Calculated properties

Within PBE, rock-salt CoH is found to have a density of states within about 0.2 eV of the Fermi level of 0.633 states/eV per atom, a mean Fermi velocity of 3.470 10⁵ m/s, a spin polarisation near the Fermi level of -56.86 %, a shear modulus (Hill average) of 113.3 GPa, a Young's modulus (Hill average) of 288.1 GPa and an elastic constant C11 of 350.1 GPa.
C40 NbSi2 (P6422) (-1.2% biaxial strain in the (0001) plane) was studied in PBEsol, where its density of states within about 0.2 eV of the Fermi level equals 0.408 states/eV per atom, its energy relative to the unstrained cell equals 6.134 meV/atom and its mean in-plane stress, positive in tension equals -5.466 GPa.
AgSb3 (#221) was studied in r2SCAN, where its density of states within about 0.2 eV of the Fermi level equals 0.564 states/eV per atom.
NiFe5 (#65) (under 7.5 GPa pressure) was studied in PBE, where its density of states within about 0.2 eV of the Fermi level equals 1.094 states/eV per atom, its spin polarisation near the Fermi level equals -26.18 % and its largest spin moment on one atom equals 2.522 μB.
Within vdW-DF-cx, VWN2 (#25) (at the lattice parameters of NbVN2) is found to have a density of states within about 0.2 eV of the Fermi level of 0.514 states/eV per atom and a mean Fermi velocity of 3.730 10⁵ m/s.
Ag3Zn3Ga2 (P-6m2) was studied in rev-vdW-DF2, where its density of states within about 0.2 eV of the Fermi level equals 0.238 states/eV per atom.
Within WC, TaTiN2 (#123) is found to have a density of states within about 0.2 eV of the Fermi level of 0.445 states/eV per atom.
Sn6Ni2Co (#139) (-2.4% (001) biaxial strain) was studied in PBEsol, where its density of states within about 0.2 eV of the Fermi level equals 0.368 states/eV per atom, its energy relative to the unstrained cell equals 13.47 meV/atom and its mean in-plane stress, positive in tension equals -4.645 GPa.
Fe2OTe (#166) was studied in MS2 (remark: not the ground state), where its density of states within about 0.2 eV of the Fermi level equals 0.789 states/eV per atom, its mean Fermi velocity equals 2.972 10⁵ m/s, its spin polarisation near the Fermi level equals -52.60 % and its largest spin moment on one atom equals 2.984 μB.
Within PBE, RuTiSr2O6 (#123) (-1.5% [100] uniaxial strain) is found to have a density of states within about 0.2 eV of the Fermi level of 0.398 states/eV per atom, an energy relative to the unstrained cell of 2.209 meV/atom and a uniaxial stress, positive in tension of -3.484 GPa.
Within LAK, Nb3Ta2C2N3 (#38) is found to have a density of states within about 0.2 eV of the Fermi level of 0.513 states/eV per atom.
An isolated sheet of CrPTe4 was studied in LDA, where its density of states within about 0.2 eV of the Fermi level equals 0.355 states/eV per atom, its spin polarisation near the Fermi level equals 31.05 % and its largest spin moment on one atom equals 2.684 μB.